Simulation summary

r²SCAN+U gives ZnFe2(SeO4)4(001) (P-1) (on: anion) an adsorption energy of H on an anion of -0.65 eV.
r²SCAN+U gives the (011) surface of MnTiO4 (P21212) (on: anion) an adsorption energy of H on an anion of -1.95 eV.